Calculated properties

When RhAgS2 [R-3m, #166] is calculated with GGA-PBEsol, the hole mass (harmonic mean over directions) is 0.886 m_e. We ran GGA-PBEsol on Zn3Mg2S4Se [Imm2, #44] and found that its hole mass (harmonic mean over directions) is 0.520 m_e, its shear modulus (Hill average) is 24.57 GPa, its Young's modulus (Hill average) is 65.64 GPa, its Poisson's ratio (Hill average) is 0.336 and its longitudinal speed of sound in a polycrystal is 5.292 km/s. We ran SG4 on NiSe6Br2 [P-1] and found that its hole mass (harmonic mean over directions) is 1.405 m_e. When AlInSSe2 [Cc] is calculated with r²SCAN, the hole mass (harmonic mean over directions) is 1.321 m_e and the highest zone-centre vibration of the computed cell is 482.8 cm⁻¹.